Relaxed structures from a DFT study of a Ga vacancy near the interface of pseudomorphic In0.5Ga0.5As on InP(001)

They can include metastable forms and reference structures, such as a clean host or a free molecule. Learned potentials proposed many of the starting structures, and made any amorphous part.

A periodic cell (As56Ga23In72P40, net moment 1 μB), relaxed in r2SCAN:
191
Lattice="11.8138 0 0 0 11.8138 0 0 0 35.5036" pbc="T T T"
As 4.394 1.555 0.775
As 10.302 1.552 0.78
As 1.553 4.322 0.777
As 7.46 4.323 0.777
As 4.396 7.461 0.778
As 10.302 7.46 0.774
As 1.553 10.229 0.776
As 7.461 10.229 0.779
In 0.019 5.888 2.22
In 5.927 5.887 2.224
In 0.02 11.789 2.226
In 5.927 11.796 2.22
Ga 2.975 2.933 2.255
Ga 8.88 2.932 2.256
Ga 2.974 8.84 2.255
Ga 8.884 8.837 2.255
As 1.632 1.429 3.705
As 7.537 1.43 3.707
As 4.334 4.416 3.708
As 10.239 4.418 3.704
As 1.631 7.337 3.704
As 7.54 7.336 3.706
As 4.333 10.327 3.703
As 10.245 10.313 3.712
In 0.027 2.918 5.157
In 5.936 2.919 5.169
Ga 2.98 5.872 5.187
Ga 8.891 5.87 5.191
In 0.033 8.815 5.177
In 5.938 8.831 5.157
Ga 2.984 11.78 5.189
Ga 8.89 11.773 5.184
As 10.264 1.425 6.635
As 1.621 4.384 6.64
As 4.358 7.345 6.634
As 1.631 10.294 6.648
As 7.532 10.292 6.645
As 4.356 1.431 6.652
As 7.538 4.383 6.651
As 10.267 7.324 6.66
Ga 2.982 2.905 8.104
Ga 8.902 2.888 8.104
In 0.028 5.824 8.147
In 5.945 5.87 8.115
Ga 3.007 8.817 8.106
Ga 8.904 8.814 8.107
In 0.035 11.762 8.125
In 5.948 11.764 8.134
As 1.636 1.426 9.587
As 7.554 1.427 9.598
As 10.273 4.295 9.612
As 4.355 4.371 9.564
As 1.638 7.34 9.556
As 7.555 7.332 9.581
As 4.372 10.273 9.603
As 10.25 10.287 9.586
Ga 8.906 5.813 11.016
Ga 2.994 5.857 11.008
In 0.053 8.81 11.037
Ga 2.997 11.763 11.046
In 0.024 2.798 11.143
In 5.944 2.904 11.051
In 6.005 8.822 11.087
Ga 8.905 11.763 11.079
As 10.28 7.278 12.45
As 4.373 1.415 12.524
As 1.635 4.378 12.476
As 7.545 4.365 12.525
As 4.375 7.314 12.472
As 1.612 10.317 12.502
As 7.616 10.288 12.593
As 10.294 1.264 12.676
Ga 2.971 2.909 13.938
Ga 2.983 8.801 13.877
Ga 8.933 2.891 13.973
In 0.064 5.857 13.955
In 5.943 5.865 13.985
Ga 9.07 8.781 14.01
In 5.952 11.742 14.018
In 11.779 11.454 14.272
As 1.573 1.468 15.386
As 4.276 4.422 15.41
As 10.216 4.426 15.421
As 7.522 7.423 15.397
As 1.564 7.463 15.377
As 4.268 10.305 15.411
As 7.474 1.533 15.509
In 11.564 9.248 16.262
Ga 2.915 5.97 16.819
Ga 8.875 5.979 16.848
As 8.928 11.807 16.843
Ga 2.905 0.017 16.859
In 0.005 2.955 16.866
In 5.916 8.895 16.862
In 5.85 3.033 16.977
As 10.335 7.543 18.082
As 1.384 10.403 18.167
As 4.302 1.428 18.339
As 1.5 4.581 18.303
As 7.432 4.621 18.331
As 4.344 7.352 18.308
As 7.394 10.557 18.348
As 10.187 1.476 18.376
In 11.772 6.087 19.791
In 2.859 8.936 19.795
In 8.894 8.913 19.808
In 2.903 3.025 19.886
In 8.784 3.073 19.937
In 5.87 5.984 19.931
In 11.804 11.808 19.873
In 5.837 0.113 19.975
P 1.411 1.544 21.345
P 10.344 4.55 21.315
P 1.441 7.47 21.348
P 7.371 7.497 21.334
P 4.369 10.359 21.341
P 7.351 1.565 21.416
P 4.412 4.463 21.376
P 10.319 10.365 21.368
In 8.847 0.046 22.843
In 2.908 0.056 22.819
In 11.777 3.042 22.83
In 2.92 5.968 22.818
In 8.839 5.989 22.815
In 5.874 8.926 22.842
In 5.87 3.02 22.902
In 11.792 8.911 22.867
P 4.389 1.51 24.327
P 10.319 1.54 24.309
P 1.46 4.487 24.315
P 7.38 4.505 24.321
P 4.408 7.428 24.31
P 10.314 7.429 24.331
P 1.46 10.393 24.327
P 7.361 10.39 24.321
In 5.883 0.043 25.807
In 11.794 0.057 25.799
In 2.925 2.999 25.806
In 8.842 3.005 25.803
In 11.794 5.949 25.806
In 5.887 5.96 25.804
In 2.939 8.905 25.802
In 8.836 8.907 25.808
P 1.463 1.513 27.288
P 7.371 1.515 27.277
P 4.421 4.467 27.277
P 10.329 4.465 27.287
P 1.468 7.418 27.28
P 7.371 7.42 27.288
P 4.421 10.37 27.286
P 10.327 10.38 27.277
In 2.942 0.03 28.769
In 8.848 0.034 28.765
In 5.895 2.986 28.763
In 11.802 2.984 28.771
In 2.943 5.937 28.766
In 8.85 5.937 28.77
In 5.896 8.892 28.771
In 11.803 8.894 28.759
P 4.425 1.505 30.244
P 10.329 1.504 30.246
P 1.483 4.443 30.245
P 7.387 4.441 30.245
P 4.423 7.41 30.246
P 10.333 7.414 30.242
P 1.48 10.348 30.244
P 7.389 10.351 30.245
In 5.906 0.016 31.709
In 11.812 0.014 31.709
In 2.953 2.968 31.75
In -0.001 5.923 31.708
In 5.905 5.921 31.709
In 2.952 8.874 31.749
In 8.86 8.876 31.748
In 8.858 2.968 31.75
P 1.479 1.457 33.209
P 7.386 1.457 33.211
P 4.445 4.457 33.21
P 10.352 4.457 33.209
P 1.48 7.364 33.21
P 7.387 7.365 33.208
P 4.445 10.364 33.209
P 10.352 10.364 33.21
In 0.008 2.951 34.671
In 5.915 2.953 34.67
In 2.962 5.905 34.722
In 8.868 5.904 34.72
In 0.009 8.86 34.669
In 5.916 8.86 34.67
In 2.961 11.812 34.721
In 8.868 11.811 34.723

A periodic cell (As56Ga23In72P40, charge -1), relaxed in r2SCAN:
191
Lattice="11.8138 0 0 0 11.8138 0 0 0 35.5036" pbc="T T T"
As 4.382 1.57 0.772
As 10.287 1.571 0.771
As 1.539 4.339 0.774
As 7.445 4.337 0.77
As 4.379 7.477 0.772
As 10.287 7.479 0.772
As 1.538 10.244 0.77
As 7.445 10.245 0.773
In 0.01 0.004 2.212
In 5.917 0.004 2.217
Ga 2.964 2.956 2.249
Ga 8.869 2.957 2.247
In 0.009 5.912 2.216
In 5.916 5.91 2.213
Ga 2.961 8.863 2.248
Ga 8.869 8.864 2.25
As 1.613 1.462 3.696
As 7.522 1.465 3.699
As 4.316 4.45 3.698
As 10.221 4.451 3.697
As 1.612 7.371 3.7
As 7.518 7.37 3.696
As 4.314 10.356 3.697
As 10.223 10.36 3.697
Ga 2.966 0.004 5.18
Ga 8.879 0.01 5.182
In 0.012 2.957 5.151
In 5.922 2.96 5.156
Ga 2.967 5.911 5.181
Ga 8.872 5.913 5.18
In 0.012 8.869 5.156
In 5.917 8.863 5.154
As 4.334 1.48 6.631
As 10.246 1.485 6.64
As 1.601 4.432 6.629
As 7.512 4.437 6.636
As 4.332 7.386 6.637
As 10.237 7.391 6.632
As 1.601 10.345 6.636
As 7.511 10.343 6.624
In 0.024 0.012 8.13
In 5.93 0.006 8.11
Ga 2.97 2.959 8.094
Ga 8.883 2.968 8.104
In 0.015 5.912 8.11
In 5.924 5.911 8.123
Ga 2.965 8.866 8.098
Ga 8.873 8.873 8.094
As 1.632 1.494 9.582
As 7.524 1.492 9.563
As 4.324 4.422 9.57
As 10.236 4.444 9.58
As 1.607 7.395 9.567
As 7.518 7.409 9.569
As 4.336 10.332 9.561
As 10.229 10.339 9.568
Ga 3.006 0.005 11.042
Ga 8.883 0.018 11.036
In 5.92 2.946 11.048
Ga 2.967 5.912 11.032
Ga 8.879 5.943 11.046
In 0.001 8.858 11.05
In 0.032 2.975 11.054
In 5.913 8.861 11.061
As 4.378 1.448 12.541
As 10.253 1.48 12.491
As 1.621 4.462 12.518
As 7.488 4.475 12.479
As 4.327 7.363 12.515
As 10.232 7.402 12.546
As 1.63 10.332 12.47
As 7.501 10.364 12.502
In 0.088 0.022 13.95
Ga 8.897 3.029 13.897
Ga 2.992 2.953 13.955
In 0.024 5.922 14.029
In 5.912 5.908 14.03
Ga 2.962 8.853 13.964
Ga 8.817 8.887 13.99
In 5.938 11.763 14.083
As 1.613 1.542 15.42
As 7.615 1.536 15.414
As 10.242 4.401 15.422
As 10.247 10.405 15.411
As 4.341 4.373 15.469
As 1.592 7.44 15.477
As 7.487 7.412 15.48
As 4.29 10.273 15.487
Ga 2.909 0.015 16.858
As 9.358 0.459 16.879
In 11.471 2.57 16.944
Ga 2.864 5.806 16.896
Ga 8.873 5.869 16.861
In 5.97 2.927 16.997
In 5.861 8.811 17.036
In 11.794 8.92 16.987
As 1.36 4.34 18.238
As 7.481 10.459 18.213
As 4.367 1.348 18.349
As 10.252 7.287 18.348
As 7.637 4.368 18.422
As 4.283 7.205 18.382
As 1.365 10.637 18.409
In 11.445 0.405 19.876
In 9.228 2.603 19.871
In 2.898 2.943 19.853
In 5.959 5.822 19.926
In 11.808 5.845 19.898
In 2.858 8.922 19.875
In 8.784 8.899 19.85
In 5.952 11.73 19.894
P 7.394 1.468 21.346
P 10.315 10.357 21.326
P 1.434 1.504 21.389
P 4.415 4.378 21.362
P 10.343 4.386 21.401
P 1.435 7.39 21.358
P 7.367 7.383 21.377
P 4.408 10.309 21.373
In 5.912 2.923 22.835
In 2.949 5.908 22.811
In 8.846 5.886 22.829
In 11.777 8.882 22.821
In 2.92 11.804 22.82
In 8.824 11.78 22.839
In 0.022 2.981 22.906
In 5.879 8.838 22.857
P 4.414 1.458 24.318
P 10.32 1.46 24.323
P 7.371 4.415 24.328
P 4.409 7.364 24.337
P 10.319 7.382 24.316
P 1.456 10.33 24.324
P 7.358 10.317 24.342
P 1.499 4.459 24.36
In 2.962 2.947 25.807
In 8.854 2.939 25.799
In 5.898 5.891 25.802
In 11.803 5.924 25.804
In 8.848 8.848 25.805
In 2.934 8.856 25.8
In 5.888 11.806 25.803
In 11.797 11.81 25.799
P 1.47 1.47 27.283
P 7.372 1.467 27.289
P 4.43 4.423 27.3
P 10.331 4.429 27.281
P 1.467 7.385 27.3
P 7.372 7.37 27.291
P 4.416 10.329 27.29
P 10.327 10.33 27.29
In 5.907 2.947 28.768
In 11.809 2.952 28.754
In 2.948 5.903 28.767
In 8.856 5.9 28.764
In 5.899 8.855 28.76
In 11.805 8.863 28.768
In 2.945 11.811 28.764
In 8.853 11.809 28.764
P 4.42 1.479 30.249
P 10.329 1.483 30.244
P 1.477 4.417 30.247
P 10.326 7.387 30.249
P 7.383 10.323 30.247
P 7.389 4.417 30.252
P 4.421 7.388 30.25
P 1.477 10.329 30.253
In 11.811 0.003 31.705
In 2.952 2.952 31.744
In 8.863 2.951 31.746
In -0.001 5.905 31.703
In 5.907 5.906 31.705
In 2.953 8.86 31.746
In 8.858 8.858 31.744
In 5.906 11.811 31.704
P 1.471 1.453 33.21
P 7.379 1.451 33.208
P 4.437 4.451 33.208
P 10.345 4.452 33.21
P 1.471 7.358 33.208
P 7.378 7.359 33.211
P 4.437 10.359 33.21
P 10.343 10.36 33.207
In 2.958 0.002 34.717
In 8.864 0.001 34.716
In 0.005 2.956 34.666
In 5.911 2.954 34.662
In 2.957 5.908 34.715
In 8.865 5.908 34.717
In 0.003 8.862 34.662
In 5.911 8.862 34.665

A periodic cell (As56Ga23In72P40, charge -1), relaxed in r2SCAN:
191
Lattice="11.8138 0 0 0 11.8138 0 0 0 35.5036" pbc="T T T"
As 4.386 1.56 0.77
As 10.292 1.561 0.771
As 1.542 4.33 0.77
As 7.452 4.329 0.773
As 4.385 7.469 0.771
As 10.293 7.466 0.768
As 1.544 10.236 0.772
As 7.45 10.237 0.77
Ga 2.962 2.939 2.25
In 0.009 5.893 2.221
In 5.916 5.894 2.218
Ga 8.871 8.844 2.248
In 0.009 11.801 2.219
In 5.917 11.801 2.221
Ga 8.871 2.938 2.255
Ga 2.964 8.846 2.254
As 1.617 1.439 3.702
As 7.526 1.437 3.707
As 4.319 4.425 3.699
As 10.229 4.423 3.708
As 1.618 7.346 3.704
As 7.526 7.346 3.701
As 4.322 10.332 3.706
As 10.228 10.328 3.699
In 0.015 2.923 5.173
In 5.918 2.93 5.163
Ga 2.969 5.879 5.19
Ga 8.874 5.881 5.19
In 0.014 8.834 5.166
In 5.925 8.834 5.168
Ga 2.967 11.789 5.19
Ga 8.88 11.78 5.19
As 4.336 1.446 6.643
As 10.252 1.426 6.65
As 1.612 4.395 6.647
As 7.512 4.398 6.642
As 4.344 7.346 6.645
As 10.245 7.35 6.645
As 1.608 10.305 6.644
As 7.521 10.301 6.65
Ga 2.974 2.915 8.122
Ga 8.875 2.904 8.099
In 0.016 5.865 8.131
In 5.929 5.869 8.142
Ga 2.975 8.822 8.107
Ga 8.886 8.821 8.125
In 5.927 11.78 8.127
In 0.026 11.764 8.155
As 1.628 1.443 9.604
As 7.518 1.449 9.586
As 4.341 4.372 9.6
As 10.24 4.351 9.565
As 1.621 7.348 9.575
As 7.535 7.341 9.599
As 4.335 10.29 9.575
As 10.244 10.276 9.613
Ga 8.893 5.818 11.044
Ga 2.97 5.86 11.048
In 0.001 2.89 11.085
In 5.929 2.901 11.105
In 0.03 8.785 11.096
In 5.937 8.834 11.065
Ga 2.998 11.77 11.068
Ga 8.879 11.786 11.062
As 1.603 4.387 12.517
As 10.287 7.212 12.515
As 4.345 7.328 12.499
As 1.606 10.324 12.514
As 7.552 10.29 12.52
As 4.37 1.399 12.584
As 10.24 1.408 12.56
As 7.536 4.381 12.564
Ga 2.97 8.822 13.927
Ga 9.005 8.789 13.915
Ga 2.927 2.891 13.982
Ga 8.923 2.918 14.05
In 5.925 5.875 14.017
In 0.029 5.769 14.112
In 6.006 11.737 14.082
In 11.774 11.682 14.078
As 4.261 4.409 15.416
As 1.606 7.407 15.43
As 7.563 7.384 15.395
As 4.313 10.274 15.432
As 1.535 1.471 15.47
As 10.058 10.313 15.456
As 7.504 1.548 15.592
As 10.282 4.244 15.637
In 11.739 8.897 16.808
Ga 2.944 11.806 16.835
Ga 2.949 5.932 16.863
Ga 8.866 5.888 16.875
In 5.998 8.889 16.881
In 5.831 3.031 16.966
In 11.727 2.597 17.311
As 8.925 0.676 17.494
As 1.516 4.526 18.308
As 10.269 7.318 18.324
As 4.378 7.366 18.325
As 1.449 10.49 18.28
As 7.461 10.598 18.325
As 4.325 1.395 18.353
As 7.42 4.572 18.362
In 11.788 0.427 19.624
In 8.796 2.667 19.591
In 8.916 8.992 19.84
In 2.973 3.049 19.897
In 11.765 5.873 19.912
In 2.869 8.916 19.851
In 5.843 0.017 19.979
In 5.916 6.003 19.953
P 10.234 4.297 21.23
P 10.41 10.572 21.204
P 1.411 7.432 21.346
P 7.324 1.534 21.39
P 1.48 1.583 21.368
P 4.449 4.5 21.399
P 7.419 7.514 21.351
P 4.37 10.316 21.392
In 8.874 5.9 22.73
In 2.921 0.047 22.822
In 8.856 0.051 22.788
In 11.764 3.014 22.817
In 2.916 5.973 22.826
In 11.787 9.003 22.754
In 5.901 3.018 22.88
In 5.902 8.899 22.866
P 10.325 7.444 24.22
P 4.406 1.518 24.319
P 10.318 1.514 24.315
P 1.445 4.482 24.303
P 7.4 4.501 24.316
P 4.412 7.419 24.327
P 1.453 10.391 24.317
P 7.391 10.393 24.308
In 11.792 5.987 25.749
In 5.902 0.047 25.783
In 11.789 0.044 25.794
In 2.921 2.997 25.783
In 8.857 3 25.788
In 5.899 5.945 25.794
In 2.936 8.907 25.788
In 8.854 8.878 25.756
P 1.461 1.511 27.277
P 7.379 1.517 27.273
P 4.419 4.461 27.268
P 10.339 4.49 27.257
P 1.462 7.422 27.269
P 7.38 7.42 27.271
P 4.427 10.378 27.268
P 10.322 10.356 27.264
In 8.851 0.024 28.745
In 5.895 2.983 28.749
In 11.801 2.998 28.742
In 2.941 5.938 28.745
In 5.9 8.894 28.745
In 2.945 0.033 28.751
In 8.853 5.938 28.751
In 11.802 8.892 28.75
P 4.422 1.508 30.238
P 10.328 1.51 30.225
P 1.48 4.448 30.236
P 7.385 4.446 30.233
P 4.422 7.415 30.229
P 10.329 7.415 30.238
P 1.479 10.353 30.233
P 7.386 10.352 30.236
In 5.902 0.018 31.698
In 11.809 0.023 31.692
In 2.949 2.973 31.737
In 8.855 2.969 31.732
In 5.901 5.926 31.694
In 11.809 5.926 31.698
In 2.949 8.878 31.733
In 8.856 8.879 31.738
P 1.473 1.463 33.201
P 7.381 1.464 33.201
P 4.44 4.464 33.202
P 10.345 4.46 33.199
P 1.475 7.371 33.201
P 7.379 7.369 33.201
P 4.438 10.368 33.201
P 10.347 10.372 33.2
In 2.953 0.003 34.713
In 8.861 0.004 34.713
In 0 2.958 34.662
In 5.909 2.958 34.662
In 2.954 5.911 34.714
In 8.86 5.908 34.712
In 0.002 8.866 34.661
In 5.907 8.865 34.662

A periodic cell (As56Ga23In72P40, charge -2, net moment 1 μB), relaxed in r2SCAN:
191
Lattice="11.8138 0 0 0 11.8138 0 0 0 35.5036" pbc="T T T"
As 4.356 1.583 0.771
As 10.264 1.585 0.776
As 1.515 4.353 0.774
As 7.423 4.356 0.77
As 4.359 7.49 0.774
As 10.265 7.489 0.772
As 1.517 10.26 0.772
As 7.421 10.261 0.776
In 5.887 0.019 2.229
In 11.797 0.015 2.227
In 5.891 5.923 2.228
In 11.795 5.923 2.228
Ga 2.935 2.969 2.256
Ga 8.838 2.975 2.257
Ga 2.935 8.878 2.257
Ga 8.843 8.876 2.256
As 1.58 1.482 3.702
As 7.479 1.494 3.702
As 4.283 4.464 3.7
As 10.186 4.469 3.704
As 1.578 7.392 3.702
As 7.488 7.391 3.703
As 4.28 10.374 3.703
As 10.19 10.371 3.701
Ga 2.927 0.022 5.198
Ga 8.834 0.029 5.179
In 5.876 2.981 5.188
In 11.786 2.972 5.171
Ga 2.93 5.928 5.187
Ga 8.835 5.932 5.2
In 5.885 8.886 5.172
In 11.789 8.882 5.179
As 10.191 1.495 6.634
As 1.559 4.459 6.632
As 4.293 7.405 6.633
As 1.555 10.37 6.65
As 7.466 10.382 6.63
As 4.281 1.5 6.653
As 7.465 4.467 6.654
As 10.193 7.413 6.653
In 5.884 0.035 8.146
In 11.773 0.031 8.148
Ga 2.901 2.978 8.124
Ga 8.826 2.97 8.116
In 11.783 5.922 8.135
Ga 2.933 8.886 8.107
Ga 8.825 8.915 8.114
In 5.882 5.956 8.153
As 1.525 1.53 9.604
As 7.476 1.516 9.599
As 4.285 4.439 9.565
As 10.186 4.433 9.575
As 1.566 7.423 9.564
As 7.462 7.48 9.587
As 4.284 10.353 9.577
As 10.168 10.376 9.608
Ga 2.922 0.035 11.032
Ga 2.924 5.925 11.021
Ga 8.821 5.949 11.002
Ga 8.819 0.046 11.123
In 11.705 2.95 11.147
In 5.872 2.986 11.095
In 11.785 8.893 11.062
In 5.899 8.961 11.134
As 4.302 1.442 12.507
As 1.567 4.459 12.485
As 7.477 4.523 12.475
As 4.287 7.396 12.481
As 10.2 7.378 12.482
As 1.554 10.389 12.505
As 7.435 10.472 12.647
As 10.072 1.534 12.659
Ga 2.978 2.99 13.923
Ga 2.925 8.862 13.93
Ga 8.862 8.881 13.941
In 11.749 0.013 14.021
In 0.008 5.936 13.989
In 5.844 5.907 13.994
Ga 8.59 3.043 14.182
In 5.909 0.215 14.274
As 1.618 1.492 15.404
As 4.476 4.215 15.449
As 10.235 4.449 15.412
As 1.675 7.347 15.416
As 7.522 7.391 15.409
As 4.269 10.292 15.4
As 10.203 10.275 15.455
In 6.622 2.353 16.078
Ga 3.075 5.785 16.789
Ga 3.022 0.028 16.878
In 11.806 2.939 16.862
Ga 8.853 5.862 16.883
In 0.049 8.816 16.86
In 5.928 8.88 16.853
As 8.611 0.266 16.975
As 4.589 1.507 18.087
As 7.358 4.305 18.083
As 1.577 4.483 18.309
As 4.416 7.258 18.3
As 10.307 7.264 18.318
As 1.573 10.411 18.306
As 10.284 1.375 18.417
As 7.462 10.434 18.409
In 3.074 2.877 19.756
In 8.81 3.022 19.843
In 5.965 5.772 19.79
In 2.984 8.827 19.845
In 5.828 0.071 19.872
In 0.04 5.877 19.899
In 8.928 8.819 19.888
In 0.049 11.743 19.939
P 1.53 1.488 21.33
P 4.461 4.377 21.342
P 7.384 7.333 21.312
P 7.383 1.493 21.362
P 10.361 4.4 21.369
P 1.495 7.387 21.372
P 4.452 10.302 21.359
P 10.363 10.295 21.414
In 8.857 0.003 22.817
In 0.034 2.926 22.825
In 2.987 5.877 22.796
In 8.878 5.897 22.814
In 5.932 8.819 22.812
In 2.969 11.794 22.813
In 5.921 2.941 22.853
In 0.03 8.832 22.878
P 4.436 1.455 24.326
P 10.353 1.461 24.316
P 1.5 4.42 24.312
P 7.404 4.428 24.327
P 4.444 7.36 24.313
P 10.342 7.36 24.337
P 1.501 10.335 24.337
P 7.395 10.316 24.309
In 2.964 2.939 25.793
In 8.878 2.944 25.79
In 0.017 5.885 25.792
In 5.92 5.897 25.795
In 2.975 8.843 25.792
In 8.869 8.853 25.796
In 0.008 11.804 25.798
In 5.917 11.792 25.787
P 1.481 1.47 27.287
P 7.39 1.465 27.274
P 4.438 4.423 27.282
P 10.347 4.422 27.287
P 1.485 7.373 27.279
P 7.388 7.378 27.287
P 4.44 10.328 27.287
P 10.343 10.332 27.286
In 0.006 2.947 28.763
In 5.914 2.944 28.752
In 2.96 5.9 28.76
In 8.867 5.902 28.76
In 0.007 8.852 28.755
In 5.913 8.854 28.764
In 2.959 11.807 28.76
In 8.863 11.81 28.76
P 4.426 1.484 30.242
P 10.33 1.484 30.246
P 1.483 4.423 30.246
P 7.388 4.42 30.241
P 4.423 7.39 30.245
P 10.333 7.392 30.244
P 1.481 10.327 30.243
P 7.389 10.331 30.246
In 5.905 0.002 31.706
In 11.811 -0.001 31.705
In 2.953 2.954 31.745
In 8.857 2.955 31.745
In 5.905 5.906 31.704
In 11.812 5.908 31.706
In 2.951 8.861 31.745
In 8.86 8.862 31.745
P 1.462 1.46 33.205
P 7.37 1.461 33.208
P 4.428 4.46 33.207
P 10.335 4.459 33.206
P 1.463 7.367 33.208
P 7.369 7.368 33.205
P 4.428 10.366 33.206
P 10.335 10.367 33.209
In 2.944 0.008 34.719
In 8.851 0.009 34.724
In 5.897 2.961 34.67
In 11.804 2.96 34.67
In 2.945 5.915 34.722
In 8.851 5.916 34.718
In 5.898 8.868 34.67
In 11.805 8.867 34.67

A periodic cell (As56Ga23In72P40, charge +2, net moment 1 μB), relaxed in r2SCAN:
191
Lattice="11.8138 0 0 0 11.8138 0 0 0 35.5036" pbc="T T T"
As 4.374 1.547 0.78
As 10.282 1.544 0.785
As 1.536 4.31 0.782
As 7.442 4.311 0.782
As 4.375 7.453 0.782
As 10.281 7.453 0.779
As 1.534 10.217 0.781
As 7.443 10.217 0.783
In 5.904 5.875 2.219
In 11.811 5.876 2.214
In 5.905 11.784 2.214
In 11.812 11.779 2.223
Ga 2.953 2.921 2.258
Ga 8.858 2.92 2.258
Ga 2.951 8.828 2.257
Ga 8.86 8.825 2.258
As 1.611 1.414 3.708
As 7.514 1.413 3.708
As 4.311 4.407 3.71
As 10.217 4.409 3.703
As 1.607 7.32 3.705
As 7.518 7.319 3.708
As 4.311 10.318 3.702
As 10.22 10.306 3.713
In 0.003 2.907 5.149
In 5.91 8.816 5.146
In 5.908 2.903 5.16
Ga 2.953 5.858 5.188
Ga 8.865 5.855 5.19
In 0.004 8.8 5.165
Ga 2.963 11.767 5.19
Ga 8.865 11.761 5.186
As 10.239 1.42 6.634
As 1.597 4.364 6.643
As 7.512 4.363 6.646
As 4.33 7.334 6.633
As 1.603 10.276 6.64
As 7.505 10.271 6.642
As 4.332 1.42 6.654
As 10.244 7.307 6.657
Ga 2.954 2.89 8.108
Ga 8.871 2.874 8.101
In 0.001 5.807 8.141
In 5.909 5.844 8.1
Ga 2.965 8.797 8.096
Ga 8.873 8.791 8.093
In 0.017 11.759 8.109
In 5.925 11.751 8.123
As 1.608 1.41 9.595
As 7.531 1.409 9.598
As 10.257 4.268 9.614
As 4.326 4.356 9.568
As 1.61 7.315 9.562
As 7.526 7.303 9.567
As 4.317 10.273 9.581
As 10.228 10.273 9.562
In 5.914 2.884 11.044
Ga 2.96 5.831 11.016
Ga 8.864 5.766 10.989
In 0.044 8.834 11.01
In 5.915 8.782 11.015
Ga 8.926 11.766 11.049
Ga 2.96 11.754 11.061
In 11.81 2.771 11.162
As 10.284 7.245 12.412
As 4.341 1.408 12.529
As 7.526 4.332 12.525
As 1.592 4.371 12.495
As 4.349 7.287 12.475
As 1.59 10.295 12.523
As 7.499 10.327 12.505
As 10.295 1.209 12.704
Ga 8.61 8.494 13.605
Ga 2.927 2.884 13.946
Ga 2.969 8.778 13.884
Ga 8.918 2.852 13.968
In 0.036 5.842 14.01
In 5.9 5.809 13.977
In 5.893 11.75 14.058
In 11.744 11.358 14.342
As 1.538 1.424 15.396
As 4.261 4.378 15.428
As 10.205 4.38 15.428
As 1.583 7.428 15.398
As 7.481 7.389 15.425
As 4.236 10.286 15.427
As 7.465 1.511 15.515
In 11.754 9.237 16.479
Ga 2.927 5.936 16.85
Ga 2.924 0.041 16.882
In 0.006 2.931 16.895
Ga 8.919 5.955 16.852
In 5.889 8.915 16.895
As 8.92 11.795 16.858
In 5.869 3.028 17.001
As 10.345 7.535 18.102
As 1.5 4.56 18.32
As 7.446 4.629 18.332
As 4.356 7.327 18.323
As 1.473 10.453 18.28
As 4.324 1.432 18.358
As 10.18 1.454 18.387
As 7.398 10.544 18.361
In 11.778 6.067 19.825
In 8.895 8.901 19.842
In 11.79 0.004 19.937
In 2.908 3.014 19.919
In 2.905 8.902 19.865
In 5.843 0.106 20.008
In 8.783 3.07 19.96
In 5.881 5.97 19.964
P 10.347 4.535 21.331
P 1.418 1.542 21.375
P 7.356 1.56 21.429
P 4.418 4.454 21.393
P 1.444 7.453 21.369
P 7.378 7.484 21.354
P 10.317 10.35 21.392
P 4.393 10.351 21.376
In 8.843 5.975 22.846
In 2.912 0.044 22.854
In 8.847 0.038 22.875
In 5.872 3.009 22.931
In 11.78 3.035 22.866
In 2.924 5.953 22.852
In 5.889 8.912 22.884
In 11.795 8.897 22.899
P 4.392 1.501 24.346
P 10.32 1.531 24.328
P 1.462 4.478 24.338
P 7.381 4.494 24.338
P 4.411 7.417 24.329
P 10.316 7.417 24.349
P 1.461 10.38 24.345
P 7.367 10.383 24.346
In 5.881 0.033 25.834
In 11.793 0.046 25.823
In 2.925 2.987 25.833
In 8.84 2.994 25.828
In 5.887 5.948 25.829
In 11.793 5.939 25.834
In 2.938 8.893 25.827
In 8.839 8.895 25.835
P 1.459 1.502 27.303
P 7.367 1.506 27.294
P 4.418 4.457 27.294
P 10.325 4.455 27.303
P 1.465 7.409 27.297
P 7.368 7.41 27.303
P 4.417 10.36 27.303
P 10.326 10.371 27.294
In 2.936 0.018 28.787
In 8.842 0.022 28.782
In 5.889 2.974 28.782
In 11.796 2.973 28.788
In 2.938 5.926 28.784
In 8.844 5.926 28.787
In 5.891 8.88 28.788
In 11.799 8.883 28.778
P 4.416 1.495 30.257
P 10.32 1.494 30.259
P 1.474 4.433 30.258
P 7.379 4.432 30.258
P 4.415 7.401 30.259
P 10.324 7.404 30.255
P 1.472 10.338 30.258
P 7.381 10.341 30.257
In 5.895 0.005 31.719
In 11.8 0.003 31.718
In 5.894 5.91 31.719
In 11.801 5.912 31.718
In 2.941 2.957 31.76
In 8.847 2.957 31.761
In 2.941 8.863 31.76
In 8.849 8.864 31.758
P 1.465 1.447 33.218
P 7.373 1.447 33.22
P 4.431 4.448 33.219
P 10.339 4.448 33.218
P 1.466 7.354 33.219
P 7.373 7.355 33.217
P 4.432 10.355 33.219
P 10.338 10.355 33.219
In 5.899 2.942 34.672
In 11.805 2.94 34.673
In 2.945 5.893 34.725
In 8.851 5.893 34.724
In 5.899 8.848 34.672
In 11.805 8.848 34.671
In 2.944 11.8 34.724
In 8.853 11.8 34.726
